Calculated properties

TlCu2O2 (Imma), (110) surface; RPBE (remark: relaxed again to a b axis 6% longer than its try's); adsorption energy of atomic oxygen at the GGA-RPBE level 1.78 eV; adsorption energy of atomic chlorine at the GGA-RPBE level -0.54 eV; RPBE adsorption energy difference E_ads(O) − E_ads(Cl) 2.32 eV
orthorhombic YCsF4 (No. 63); r2SCAN; G 15 GPa; elastic modulus (E) 40 GPa
Sr3Pt2 (R-3); r2SCAN; K0 38 GPa
cubic Ir3Th (221) surface (No. 221); r2SCAN; work function φ 3.88 eV
monoclinic K3S2H (No. 14); r2SCAN+rVV10; enthalpy of formation -1.06 eV atom⁻¹
rhombohedral Al3O3N (No. 166), Ni interstitial; r2SCAN (remark: with the framework broken); binding energy (BE) of one additional Ni atom -6.49 eV
orthorhombic Sn3Ba4O10 (No. 64); the study of doping limits (r2SCAN, against HSE06's band edges); n-type dopability limit below the conduction-band minimum (CBM) 0.86 eV; p-type doping limit relative to the valence band maximum 1.18 eV
trigonal Al2Mg2Te2S3 (No. 164); r2SCAN+U, scaled to measurement; Mn²⁺ emission energy (r2SCAN+U) 1.83 eV